Calculated properties

rev-vdW-DF2 on r²SCAN+rVV10 geometries gives the reaction Si-CH3 + NH3 → Si-NH2 + CH4 of one molecule with one Si-CH3 bond in hydrogenated amorphous silicon carbonitride (SiCN:H) with 39% H (modelled as Si36N22C28H54) (at one 1.87 Å bond picked for a low transition state, with the attacked Si bonded to 2 N and 2 C, and the leaving C to 3 H and 1 Si at angles of 109°, 110° and 114° to the bond) (remark: not checked against measurements; the glass is a bond-switching model) an initial-state energy (molecule next to the bond) referenced to the free gas and the bare glass of -0.24 eV.